DFT results

At the SevenNet-0 (machine-learned potential) level, rhombohedral SnMgCl6 in R-3 shows a bulk modulus of 20 GPa. At the PET-OMAD-S (machine-learned potential) level, monoclinic Zr5HfN5 in C2/m shows a lowest zone-centre optic mode frequency (negative when imaginary) of 138.3 cm-1. At the HSE level, tetragonal In2MoNaF6 in P4/mmm (ordered P4/mmm structure with 67% unlike-atom pairs) shows a ρ of 4.645 g cm⁻³ and a nearest-neighbor distance averaged over all atoms of 2.269 angstrom. At the r²SCAN level, orthorhombic Cu2Rb2STe in Amm2 (-1.5% axial strain in the [010] direction) shows a mean atomic volume of 34.1 Å3/atom. According to MACE-MPA-0+D3(BJ) (machine-learned potential), Sn2PtS3Se3 in P3m1 has a mean atomic volume of 22.7 Å3/atom. At the GGA-PBEsol level, orthorhombic CuNpCsS3 in Cmcm shows a net magnetic moment μ of 0.50 μ_B/atom. According to vdW-DF-C09, TiRuAl2 in F-43m (+0.75% biaxial strain in the (111) plane) has a calculated E_g of 0.44 eV. At the CAM-B3LYP+SOC level, C4H6N2Te2Ge in Pmmn (at 4 GPa) shows a calculated E_g of 5.51 eV. According to EAM (force field), cubic Cu3Mo in Pm-3n has a mean atomic volume of 13.5 Å3/atom. At the mBEEF level, BaCa2Sc4O9 in R-3m shows a mean atomic volume of 14.1 Å3/atom. At the BEEF-vdW level, triclinic C10H4Cl5NO2S in P-1 (-3% axial strain in the [001] direction) (remark: doubtful) shows a direction-averaged hole mass m_h (harmonic mean) of 4.604 m_e. At the MACE-MPA-0 (machine-learned potential) level, tetragonal Al3CuCo3Ru in P4mm shows a lowest zone-centre optic mode frequency (negative when imaginary) of 98.74 cm-1. According to r²SCAN, orthorhombic Bi2Sr2S7 in Imma (at a pressure of 4 GPa) has a longest S–neighbour distance in the first coordination sphere of 3.031 angstrom and a volumetric change of -6.928 %. According to GGA-PBEsol, hexagonal AlNb2N in P6_3/mmc has a DOS within ~0.2 eV of E_F of 0.287 states/eV per atom. At the r²SCAN level, Ni2BC in Cc shows a mean atomic volume of 8.1 Å3/atom. According to GGA-PBEsol, orthorhombic Sn2InNi4Sb in Pmm2 has a DOS within ~0.2 eV of E_F of 0.525 states/eV per atom.